r2SCAN predicts that InGaSe3 (space group C2/m, monoclinic) has a theoretical direct gap Eg,dir of 1.081 eV.
PBEsol gives a neutral nitrogen vacancy (site 2 of 7) in Y3Sc2In2N7 (space group Imm2, orthorhombic) (28-atom cell, from the pure elements) a ΔEf of 2.18 eV.
r2SCAN predicts that Mg2Ag3PdZn2 (space group Fmmm, orthorhombic) has a bulk modulus B0 of 95 GPa.
HSE06 gives the (11-20) facet of Ru3CuAl2 (space group P-3m1, trigonal) (8.4 Å film) (remark: doubtful: it includes the strain energy of another functional's geometry) an E_surf of 2.28 J/m².
r2SCAN+rVV10 gives substitutional cobalt on the germanium site in stannite Cu2HgGeS4 (1 in 5) a theoretical widest DOS gap near the Fermi level EF of 0.268 eV and a theoretical ε(lowest unoccupied) − ε(highest occupied) of 0.000 eV. In experiments on undoped Cu2HgGeS4 (high-temperature orthorhombic, Pmn21), the band gap is 1.6 eV.
PBEsol+DMFT predicts that a neutral Sr vacancy in SrRuCoAs2 (space group I-4m2) (25-atom cell) has a maximum long-time d-shell magnetic moment in the paramagnetic phase of 0.094 μB and a max. d-shell μ_inst of 1.471 μB.
r2SCAN predicts that P substituting for Te (site 1 of 4) in Ge4STe3 (space group Cm) (1 in 12) has a substitution energy of 0.66 eV.
PBEsol predicts that La2Zn6Ge3 (space group P-62m, hexagonal) has a mean density of states in a window of roughly ±0.4 eV centred on EF of 0.176 states/eV per atom.
mBEEF predicts that a neutral aluminum antisite on the gallium site (site 3 of 4) in Ga2AlN2As (space group Pm, monoclinic) (24-atom cell, from the pure elements) (remark: doubtful: it includes the strain energy of another functional's geometry) has a ΔEf of -1.22 eV.
rev-vdW-DF2 predicts that a neutral hafnium vacancy (site 1 of 2) in Hf2SnS4Se2 (space group Cm, monoclinic) (27-atom cell, from the pure elements) has a ΔEf of 7.24 eV.
PBEsol gives ScPtIn2 (space group Cmcm, orthorhombic) (remark: without LO-TO splitting) a highest optical phonon frequency at Γ of 193 cm⁻¹.
HSE06 predicts that a neutral cadmium vacancy (next to 3 Se and 1 Te) in MgCd4Se2Te3 (space group Cm, monoclinic) (30-atom cell) (remark: doubtful: the moment doesn't fit the electron count, so bands are partly filled on this k-mesh) has a theoretical widest DOS gap near the Fermi level EF of 1.405 eV, a theoretical ε(lowest unoccupied) − ε(highest occupied) of 0.000 eV, a net magnetic moment of the simulation cell (spin only) of 1 μB and a maximum spin magnetic moment on a single atom of 0.321 μB.
SevenNet-0 (machine-learned potential) predicts that In3Ga2As2Sb3 (space group I-4m2) has a lowest zone-center optical phonon frequency (negative if imaginary) of 35.48 cm⁻¹.
HSE06 predicts that the (110) facet of ordered Sr0.8Ca0.2O (space group I4/m, tetragonal) (11.3 Å film) has an E_surf of 0.92 J/m².
r2SCAN+SOC predicts that Ag substituting for Rh in HfRh4Zn2Al (space group P4/mmm) (1 in 16) has a mean density of states in a window of roughly ±0.4 eV centred on EF of 0.200 states/eV per atom.
HSE06 predicts that the (010) surface of Y3Sc7 (space group C2/m) (9.4 Å film) has a vacuum work function of 2.67 eV.
HSE06 predicts that the (001) facet of Ru2CoAl2 (space group I4/mmm, tetragonal) (14.0 Å film) has a vacuum work function of 3.38 eV.
r2SCAN predicts that a neutral calcium vacancy (14-fold site) in CaPt3B (space group P-31m, trigonal) (30-atom cell) has a mean density of states in a window of roughly ±0.4 eV centred on EF of 0.261 states/eV per atom.
r2SCAN predicts that the (100) surface of NbNiSi2 (space group P4/nmm) (7.1 Å film) has a mean density of states in a window of roughly ±0.2 eV centred on EF of 0.732 states/eV per atom, a spin polarisation in the vicinity of the Fermi level of -3.09 % and a maximum spin magnetic moment on a single atom of 0.064 μB.
r2SCAN gives the (100) surface of RuNiCuAl2 (space group I4mm) (4.4 Å film) an avg. NN distance rNN of 2.462 Å, a slab thickness d between the centres of the outermost atoms of 2.981 Å and a minimum atomic pair distance r_min of 2.424 Å.
r2SCAN predicts that Hf2ZrW3N6 (space group P3) has a mean density of states in a window of roughly ±0.4 eV centred on EF of 0.155 states/eV per atom and an excess enthalpy over a mechanical mixture of P-6 HfWN2 and P-6 ZrWN2 of 2.465 meV/atom.
HSE06 gives a (110) film of VIr8 (about 11 Å thick ({100} on the underlying cubic axes), with Co for the outermost Ir) (remark: doubtful: the result may owe much to the strain of another method's geometry) a vacuum work function of 3.39 eV.
r2SCAN gives substitutional calcium on the magnesium site (13-fold site) in Mg5Pd2Cu (space group Pbam, orthorhombic) (1 in 20) a mean density of states in a window of roughly ±0.4 eV centred on EF of 0.328 states/eV per atom.
HSE06 predicts that substitutional copper on the zinc site in Sc4AuZnGa2 (space group R-3m, rhombohedral) (1 in 4) (remark: doubtful) has a substitution energy of 0.10 eV.